DFT results

CsRbIn2BrCl5 (Imm2); MACE-MPA-0 (machine-learned potential); enthalpy of formation: -1.5 eV per atom
ordered GeS0.125Te0.875 (No. 47); PET-OMAD-S (machine-learned potential); G_VRH: 31.08 GPa; VRH Young's modulus: 79.34 GPa
ordered PbS0.375Se0.625 (No. 6), -0.8% biaxial strain in the (001) plane; rev-vdW-DF2; atomic volume: 28 A^3/atom
MgSiSb2O8 (Amm2); PBEsol; theoretical bandgap energy: 1.0 eV
ZnSnCaO3 (No. 99), at 1 GPa; rev-vdW-DF2; atomic volume: 15 A^3/atom
NbTaAg2O6 (No. 148); WC; hole effective mass m_h* harmonically averaged over directions: 1.869 m_0
CoF2 (No. 136), -3.6% biaxial strain in the (001) plane, other dimensions held; PBE+U; theoretical E_g^dir: 3.789 eV
TiFeO4 (C222), +1.5% uniaxial strain along [110], other dimensions held; PBEsol; net spin moment: 0.0 μ_B/atom